NaHFCl(11-20) surface [R3m], d_slab = 4.1 Å by DFT (PBE) -> distance between the film's outermost nuclei 2.666 Å, shortest distance between two atoms 1.031 Å
Li2HCl(11-20) surface [R-3m], d_slab = 11.6 Å by DFT (PBEsol) -> distance between the film's outermost nuclei 10.64 Å, shortest distance between two atoms 1.919 Å
BaAlSiH [P3m1], (11-20) surface, 4.3 Å film by DFT (PBEsol) -> distance between the film's outermost nuclei 4.664 Å, shortest distance between two atoms 1.682 Å
diaspore (HAlO2) [Pnma], (110) slab, d_slab = 4.1 Å by DFT (PBE) -> distance between the film's outermost nuclei 3.703 Å, shortest distance between two atoms 0.982 Å